| formula | system | functional | remark | quadrupole coupling C_Q of ¹¹⁵In [MHz] | field-gradient asymmetry η |
|---|---|---|---|---|---|
| amorphous InGaZnO4 of low density (5.24 g/cm³) | In atom (with a share of the trapped electrons; neighbours O at 2.06, 2.18 and 2.19 Å; nearest metal Zn at 2.63 Å; 1.86 Å from the defect) at an O vacancy (charge 0; the missing O was bonded to 1 In and 3 Zn; nearest metals Zn at 1.8 Å, In at 1.9 Å, Zn at 2.3 Å and Zn at 2.7 Å) | LAK on r²SCAN geometries | such values missed their lab check, which had only other elements; a learned potential made the glass | -363 | 0.74 |